Calculated properties

* Si impurity in a Σ5(001) twist boundary of FCC Cu, on Cu sites, solute coverage 1.56 atoms/nm²: LAK + Landauer transport (remark: the same calculation in r2SCAN missed its lab check on pure metals' clean boundaries; may not be converged) segregation-induced change in GB specific resistance 0.068 fΩ m², area-normalized resistance 0.224 fΩ m², ⟨R⟩, average electron reflection probability 19.9 %, areal Landauer conductance 0.8852 ×10¹⁵ S/m²
* interstitial C atom at the asymmetric Σ75 interface joining (3 $\bar{4}$ 0) and (2 $\bar{1}$1 10) faces of fcc Ir grains, 52.2° misorientation, site ranked 145 of 160 by stability with a machine-learned interatomic potential (1 = most stable), 0.9 solute atoms/nm²: r2SCAN + Landauer transport (remark: this method missed its lab check on pure metals' clean boundaries; it moved off that site as it relaxed) segregation-induced change in GB specific resistance 0.031 fΩ m², area-normalized resistance 0.618 fΩ m², average probability that an electron coming from the (3 $\bar{4}$ 0) grain is reflected 55.9 %, average probability that an electron coming from the (2 $\bar{1}$1 10) grain is reflected 55.2 %, areal Landauer conductance 0.8992 ×10¹⁵ S/m²
* Ru at the Σ3 (111)[1-10] symmetric tilt grain boundary in bcc W, substituting for W, 1.44 solute atoms per nm²: PBEsol + spin-orbit coupling + Landauer transport (remark: the same calculation in r2SCAN missed its lab check on pure metals' clean boundaries; may not be converged) segregation-induced change in GB specific resistance 0.020 fΩ m², area-normalized resistance 1.46 fΩ m², ⟨R⟩, average electron reflection probability 53.6 %, areal Landauer conductance 0.3675 ×10¹⁵ S/m²